Ag1 Mg5 (No. 189) / r2SCAN / mean Bader atomic volume of magnesium 10.1 Å³ / mean Bader atomic volume of silver 51.2 Å³
Pb4Zr2Sb2O13 (Imm2) / r2SCAN / mean Bader atomic volume of lead 22.1 Å³ / mean Bader atomic volume of zirconium 10.0 Å³ / mean Bader atomic volume of antimony 8.9 Å³ / mean Bader atomic volume of oxygen 13.8 Å³
Ga1 S9 Sb1 Sm4 (No. 41) / r2SCAN / mean Bader atomic volume of samarium 17.6 Å³ / mean Bader atomic volume of gallium 12.2 Å³ / mean Bader atomic volume of antimony 22.3 Å³ / mean Bader atomic volume of sulfur 26.7 Å³
Rb3SrIn3I8 (R-3m) / r2SCAN+rVV10 / mean Bader atomic volume of rubidium 30.3 Å³ / mean Bader atomic volume of strontium 20.7 Å³ / mean Bader atomic volume of indium 33.3 Å³ / mean Bader atomic volume of iodine 56.7 Å³
Al1 Cr1 La2 O6 (No. 12) / r2SCAN+U / mean Bader atomic volume of lanthanum 16.9 Å³ / mean Bader atomic volume of aluminum 3.1 Å³ / mean Bader atomic volume of chromium 7.3 Å³ / mean Bader atomic volume of oxygen 11.5 Å³
C8H20Cl2N2O3Pt (P-1) / r2SCAN+rVV10 / mean Bader atomic volume of nitrogen 9.3 Å³ / mean Bader atomic volume of hydrogen 5.5 Å³ / mean Bader atomic volume of platinum 13.4 Å³ / mean Bader atomic volume of carbon 8.2 Å³ / mean Bader atomic volume of oxygen 15.4 Å³ / mean Bader atomic volume of chlorine 29.8 Å³
Nb1 Ni5 Zn2 (No. 139) / r2SCAN / mean Bader atomic volume of niobium 12.2 Å³ / mean Bader atomic volume of nickel 11.9 Å³ / mean Bader atomic volume of zinc 11.3 Å³
Sc4Co2NiGa (R-3m) / r2SCAN / mean Bader atomic volume of scandium 11.1 Å³ / mean Bader atomic volume of cobalt 21.2 Å³ / mean Bader atomic volume of nickel 21.8 Å³ / mean Bader atomic volume of gallium 23.6 Å³
BaZn(CO3)2 (R-3) / r2SCAN / mean Bader atomic volume of barium 23.9 Å³ / mean Bader atomic volume of zinc 8.6 Å³ / mean Bader atomic volume of carbon 3.4 Å³ / mean Bader atomic volume of oxygen 14.1 Å³
olivine dicobalt silicate / r2SCAN+U / mean Bader atomic volume of cobalt 9.5 Å³ / mean Bader atomic volume of silicon 2.9 Å³ / mean Bader atomic volume of oxygen 13.1 Å³
Br2 Ge1 Sc2 (No. 166) / r2SCAN+rVV10 / mean Bader atomic volume of scandium 11.4 Å³ / mean Bader atomic volume of germanium 30.4 Å³ / mean Bader atomic volume of bromine 34.9 Å³
Ni1 Pt1 Ti2 (No. 59) / r2SCAN / mean Bader atomic volume of titanium 10.0 Å³ / mean Bader atomic volume of nickel 16.9 Å³ / mean Bader atomic volume of platinum 22.8 Å³
La1 O5 Rh2 (No. 62) / r2SCAN / mean Bader atomic volume of lanthanum 16.8 Å³ / mean Bader atomic volume of rhodium 11.4 Å³ / mean Bader atomic volume of oxygen 10.9 Å³
Ba1 Bi1 Cu1 Te3 (No. 11) / r2SCAN+rVV10 / mean Bader atomic volume of barium 28.6 Å³ / mean Bader atomic volume of bismuth 25.6 Å³ / mean Bader atomic volume of copper 15.7 Å³ / mean Bader atomic volume of tellurium 42.4 Å³
Al2 Cr1 Cu1 Rh4 (No. 123) / r2SCAN / mean Bader atomic volume of chromium 9.5 Å³ / mean Bader atomic volume of rhodium 18.6 Å³ / mean Bader atomic volume of copper 10.5 Å³ / mean Bader atomic volume of aluminum 5.5 Å³
Mo5 Nb1 (No. 65) / r2SCAN / mean Bader atomic volume of niobium 14.3 Å³ / mean Bader atomic volume of molybdenum 16.3 Å³
Al1 Ca1 Mg14 (No. 38) / r2SCAN / mean Bader atomic volume of calcium 15.5 Å³ / mean Bader atomic volume of magnesium 21.5 Å³ / mean Bader atomic volume of aluminum 49.3 Å³
Ba2Cu2NiF12 (P-1) / r2SCAN+U / mean Bader atomic volume of barium 23.3 Å³ / mean Bader atomic volume of copper 7.1 Å³ / mean Bader atomic volume of nickel 8.2 Å³ / mean Bader atomic volume of fluorine 12.9 Å³
Pt1 Ru2 W1 (No. 123) / r2SCAN / mean Bader atomic volume of tungsten 12.9 Å³ / mean Bader atomic volume of ruthenium 14.0 Å³ / mean Bader atomic volume of platinum 16.5 Å³
C2 Hf4 P1 Sn1 (No. 187) / r2SCAN / mean Bader atomic volume of hafnium 13.0 Å³ / mean Bader atomic volume of tin 28.1 Å³ / mean Bader atomic volume of carbon 14.6 Å³ / mean Bader atomic volume of phosphorus 20.9 Å³
In2Bi3 (P1) / r2SCAN+rVV10 / mean Bader atomic volume of indium 26.5 Å³ / mean Bader atomic volume of bismuth 34.7 Å³
Cs1 Gd2 Rb1 Te4 (No. 187) / r2SCAN+rVV10 / mean Bader atomic volume of cesium 39.7 Å³ / mean Bader atomic volume of rubidium 29.6 Å³ / mean Bader atomic volume of gadolinium 19.1 Å³ / mean Bader atomic volume of tellurium 49.5 Å³
GaHf4S8 (R-3m) / r2SCAN / mean Bader atomic volume of gallium 21.9 Å³ / mean Bader atomic volume of hafnium 12.3 Å³ / mean Bader atomic volume of sulfur 29.6 Å³
Ge3 Ni1 Sr2 (No. 69) / r2SCAN / mean Bader atomic volume of strontium 19.7 Å³ / mean Bader atomic volume of nickel 20.5 Å³ / mean Bader atomic volume of germanium 27.1 Å³